DFT results

crystal	case	theory	remark	result
clean C54-TiSi$_{2}$(001)	reaction Hf(MeCp)2Me2 → C14H19Hf* + H* (by C-H scission; Hf(MeCp)2Me2 = dimethylbis(methylcyclopentadienyl)hafnium), at a gas pressure of 10 Pa, in a 1.57 nm² simulation cell	transition-state theory on optB88-vdW//r²SCAN+rVV10	r2SCAN+rVV10 missed its lab check on sticking probabilities; includes a rearrangement of the surface; the slab has a lower form	Arrhenius activation energy of the reaction from the adsorbed state at 250 °C 0.79 eV; log10 of the rate constant from the adsorbed state in s⁻¹ at 250 °C 4.1
native oxide of Co metal (wurtzite CoO(0001) model, 5.7 bridging OH groups per nm²)	reaction [C2H5O]* + Ru(tmm)(CO)3 → [C2H5O]Ru(tmm)(CO)2* + CO (Ru(tmm)(CO)3 = tricarbonyl(trimethylenemethane)ruthenium) at a full inhibitor layer of ethanol (bound by EtOH + OH* → C2H5O* + H2O; 5.7 per nm²), at a gas pressure of 10 Pa, in a 1.40 nm² simulation cell	transition-state theory on optB88-vdW//r²SCAN+rVV10	not checked against measurements; from a constrained structure, not a true saddle; this method nearly closes the oxide's gap; with estimated vibrations	Arrhenius activation energy of the reaction from the adsorbed state at 250 °C 4.47 eV; log10 of the rate constant from the adsorbed state in s⁻¹ at 250 °C -30.0; log10 of the reaction probability per surface collision at 250 °C -43.9
bare c-TaN(100) (distorted)	reaction [C2H3O2]* + Ta(NMe2)5 → NMe2* + [C2H3O2]Ta(NMe2)4* (Ta(NMe2)5 = pentakis(dimethylamido)tantalum) at a full inhibitor layer of acetic acid (bound by AcOH → C2H3O2* + ½ H2; 5.2 per nm²), at a gas pressure of 10 Pa, in a 1.54 nm² simulation cell	transition-state theory on r²SCAN+rVV10	not checked against measurements; a structure isn't fully relaxed; from a constrained structure, not a true saddle; its electronic state is in doubt; the ideal slab's distortion is peculiar to this cell; with estimated vibrations	Arrhenius activation energy of the reaction from the adsorbed state at 250 °C 4.00 eV; log10 of the forward prefactor in s⁻¹ at 250 °C, with the adsorbed state as the initial state 10.2; log10 of the rate constant from the adsorbed state in s⁻¹ at 250 °C -28.3
amorphous HfO$_{2}$ surface bearing 6.7 OH groups per nm²	reaction O-H* + InMe3 → O-InMe2* + CH4 (InMe3 = trimethylindium) at a full inhibitor layer of (dimethylamino)trimethylsilane (bound by SiMe3(NMe2) + H* → SiC3H9* + C2H7N; 2.5 per nm²), at a gas pressure of 10 Pa, in a 1.19 nm² simulation cell	transition-state theory on rev-vdW-DF2//r²SCAN+rVV10	not checked against measurements; one patch of a glass that a learned potential made; with estimated vibrations	Arrhenius activation energy of the reaction from the adsorbed state at 250 °C 0.46 eV; log10 of the rate constant from the adsorbed state in s⁻¹ at 250 °C 8.8; lg(k$_{rev}$/s⁻¹), T = 250 °C 1.4; log10 of the reaction probability per surface collision at 250 °C -9.2
amorphous SiO$_{2}$ surface bearing 4.1 OH groups per nm²	reaction Co(CO)3(NO) → Co(CO)2(NO)* + CO, at a gas pressure of 10 Pa, in a 1.45 nm² simulation cell	transition-state theory on ωB97M-V//r²SCAN+rVV10	r2SCAN+rVV10 missed its lab check on sticking probabilities; its electronic state is in doubt; one patch of a glass that a learned potential made; the slab has a lower form	Arrhenius activation energy of the reaction from the adsorbed state at 250 °C 1.07 eV; log10 of the rate constant from the adsorbed state in s⁻¹ at 250 °C 4.1; lg(k$_{rev}$/s⁻¹), T = 250 °C 11.1; log10 of the reaction probability per surface collision at 250 °C -7.9
Ru(0001) (clean surface)	reaction [C8H17O3P]H* + HfCp(NMe2)3 → [C8H17O3P]Hf(C5H5)(NMe2)2* + HNMe2 (HfCp(NMe2)3 = (cyclopentadienyl)tris(dimethylamido)hafnium) at a full inhibitor layer of octylphosphonic acid (bound by OctPO3H2 → PC8H18O3* + ½ H2; 5.7 per nm²), less one molecule per cell,, at a gas pressure of 10 Pa, in a 1.57 nm² simulation cell	transition-state theory on rev-vdW-DF2//r²SCAN+rVV10	not checked against measurements; from a constrained structure, not a true saddle; the reference layer relaxed to a lower form; with estimated vibrations	Arrhenius activation energy of the reaction from the adsorbed state at 250 °C 7.19 eV; log10 of the rate constant from the adsorbed state in s⁻¹ at 250 °C -60.9; log10 of the reaction probability per surface collision at 250 °C -74.8
bare TiN(100) slab	reaction [C4H9S]* + AlH3(NMe3) → H* + [C4H9S]AlH2(NMe3) (AlH3(NMe3) = trihydrido(trimethylamine)aluminium) at a full inhibitor layer of butanethiol (bound by BuSH → C4H9S* + ½ H2; 5.6 per nm²), at a gas pressure of 10 Pa, in a 1.78 nm² simulation cell	transition-state theory on r²SCAN+rVV10	not checked against measurements; a higher saddle may lie on the way; from a constrained structure, not a true saddle; the reference layer relaxed to a lower form; the top is only an upper limit; the top may be a constrained point on the way into the layer; with estimated vibrations	Arrhenius activation energy of the reaction from the adsorbed state at 250 °C 1.67 eV; log10 of the forward prefactor in s⁻¹ at 250 °C, with the adsorbed state as the initial state 12.5; log10 of the rate constant from the adsorbed state in s⁻¹ at 250 °C -3.6; log10 of the reaction probability per surface collision at 250 °C -18.4
Cu(111) (clean surface)	reaction HfCl4 → HfCl3* + Cl* at a full inhibitor layer of ethanol (bound by EtOH → C2H5O* + ½ H2; 4.7 per nm²), at a gas pressure of 10 Pa, in a 1.48 nm² simulation cell	transition-state theory on r²SCAN+rVV10	not checked against measurements; an inhibitor lifts off the surface, over an unknown barrier; from a constrained structure, not a true saddle; includes a rearrangement of the surface; the inhibitors move aside, over an unknown barrier; the top may be a constrained point on the way into the layer; with estimated vibrations	Arrhenius activation energy of the reaction from the adsorbed state at 250 °C 0.28 eV; log10 of the forward prefactor in s⁻¹ at 250 °C, with the adsorbed state as the initial state 13.1; log10 of the rate constant from the adsorbed state in s⁻¹ at 250 °C 10.4; lg(k$_{rev}$/s⁻¹), T = 250 °C -11.6; log10 of the reaction probability per surface collision at 250 °C -3.6